DFT results

1. phosphorus (R-3m), at 4 GPa: rVV10 lowest optical phonon at the zone centre (negative if imaginary) 51.28 cm⁻¹